At the DFT-PBE level, HfN (space group Fm3̄m) (at the lattice parameters of NbN) shows a density of states within about 0.2 eV of the Fermi level of 0.276 states/eV per atom and a mean Fermi velocity of 11.73 10⁵ m/s.

At the LDA (VWN) level, W₄Mo (space group Fmmm) shows a density of states within about 0.2 eV of the Fermi level of 0.519 states/eV per atom.

According to DFT-PBE, CoCu (space group R3̄m) has a density of states within about 0.2 eV of the Fermi level of 0.921 states/eV per atom, a mean Fermi velocity of 3.574 10⁵ m/s, a spin polarisation near the Fermi level of -62.98 % and a largest spin moment on one atom of 1.602 μB.

According to DFT-PBE, NbMo₃C₂N₂ (space group P3m1) (+2.4% isotropic strain within the (0001) plane) has a density of states within about 0.2 eV of the Fermi level of 0.303 states/eV per atom, an energy relative to the unstrained cell of 23.97 meV/atom and a mean in-plane stress, positive in tension of 14.55 GPa.

According to DFT-PBEsol, CoGa (space group R3̄m) has a density of states within about 0.2 eV of the Fermi level of 0.772 states/eV per atom, a mean Fermi velocity of 3.702 10⁵ m/s, a spin polarisation near the Fermi level of -43.33 % and a largest spin moment on one atom of 0.748 μB.

According to DFT-PBE, BaSnO₂S (space group P4/mmm) (at 8 gigapascals) (remark: doubtful) has a density of states within about 0.2 eV of the Fermi level of 0.054 states/eV per atom.

At the DFT-PBE level, TaW₂ (space group P3̄m1) shows a density of states within about 0.2 eV of the Fermi level of 0.431 states/eV per atom and a mean Fermi velocity of 7.774 10⁵ m/s.

At the DFT (LDA) level, NiFeSe₂ (space group P4̄m2) (remark: not the ground state) shows a density of states within about 0.2 eV of the Fermi level of 0.971 states/eV per atom, a mean Fermi velocity of 2.514 10⁵ m/s, a spin polarisation near the Fermi level of 30.58 % and a largest spin moment on one atom of 0.623 μB.

According to PBE+D3, In5Sn (space group C2/m) (+1.5% biaxial strain in the (010) plane) has a density of states within about 0.2 eV of the Fermi level of 0.486 states/eV per atom.

According to LAK, MnFeAlAs (space group P2₁) (under uniaxial strain of -1% in the [100] direction) has a density of states within about 0.2 eV of the Fermi level of 0.468 states/eV per atom, a spin polarisation near the Fermi level of -9.07 % and a largest spin moment on one atom of 2.850 μB.

According to DFT-PBEsol, Sn₂Si₂Ge₃C (space group Cm) has a density of states within about 0.2 eV of the Fermi level of 0.190 states/eV per atom.

At the WC level, Au (space group Fm-3m) shows a density of states within about 0.2 eV of the Fermi level of 0.283 states/eV per atom and a mean Fermi velocity of 13.38 10⁵ m/s.

According to DFT-PBE, InGaNAs (space group R3m) (strained +4.5% in shear between [0001] and [11̄00]) (remark: doubtful: the k-mesh, or the interpolation on it, may be too coarse) has a density of states within about 0.2 eV of the Fermi level of 0.108 states/eV per atom.

At the PBE+SOC level, LaIn3 (space group Pm-3m) shows a density of states within about 0.2 eV of the Fermi level of 0.531 states/eV per atom.

At the DFT (LDA) level, D019 Ti3In (space group P63/mmc) (remark: doubtful) shows a density of states within about 0.2 eV of the Fermi level of 0.875 states/eV per atom.

According to DFT-PBE, LiPb₂C₄ (space group Amm2) has a density of states within about 0.2 eV of the Fermi level of 0.329 states/eV per atom.

According to DFT-PBEsol, CuZnO₂ (space group P4/nmm) has a density of states within about 0.2 eV of the Fermi level of 0.308 states/eV per atom.

According to MS2, Ti₂TaVSi₄ (space group Pmm2) has a density of states within about 0.2 eV of the Fermi level of 0.563 states/eV per atom.

According to DFT (r2SCAN), Fe2Pt3Ni3 (space group Pmmm) has a density of states within about 0.2 eV of the Fermi level of 0.581 states/eV per atom, a spin polarisation near the Fermi level of -55.72 % and a largest spin moment on one atom of 3.352 μB.

At the DFT (LDA) level, YNbAs2Cl2 (space group P-6m2) shows a density of states within about 0.2 eV of the Fermi level of 0.748 states/eV per atom.

At the DFT-PBEsol level, PtAl₂ (space group I4/mmm) shows a density of states within about 0.2 eV of the Fermi level of 0.236 states/eV per atom, a mean Fermi velocity of 9.625 10⁵ m/s, a shear modulus (Hill average) of 45.02 GPa, a Young's modulus (Hill average) of 123.3 GPa, an elastic constant C11 of 178.5 GPa and an elastic constant C12 of 171.2 GPa.

According to DFT (r2SCAN), NiAs-type TiS (+1.5% isotropic strain within the (0001) plane) has a density of states within about 0.2 eV of the Fermi level of 0.727 states/eV per atom, a mean Fermi velocity of 2.766 10⁵ m/s, an energy relative to the unstrained cell of 4.846 meV/atom and a mean in-plane stress, positive in tension of 3.104 GPa.

At the DFT-PBEsol level, rock salt YSb (space group Fm3̄m) shows a density of states within about 0.2 eV of the Fermi level of 0.149 states/eV per atom, a shear modulus (Hill average) of 37.72 GPa, a Young's modulus (Hill average) of 94.94 GPa, an elastic constant C11 of 162.7 GPa, an elastic constant C12 of 16.90 GPa and an elastic constant C44 of 23.47 GPa.

At the DFT-PBEsol level, RuFe (space group Cmmm) (at 12 gigapascals) shows a density of states within about 0.2 eV of the Fermi level of 1.270 states/eV per atom, a mean Fermi velocity of 3.753 10⁵ m/s, a spin polarisation near the Fermi level of -0.35 % and a largest spin moment on one atom of 2.601 μB.